Calculated properties

Calculations on strontium dihydroxide [Pnma] with r2SCAN + spin-orbit coupling yield a spin splitting of the valence band of 0.00 meV, a valence-band spin-splitting strength α$_{v}$ of 0.00 eV Å, a conduction band spin-splitting energy of 0.00 meV and a linear spin-splitting coefficient of the conduction band of 0.00 eV Å.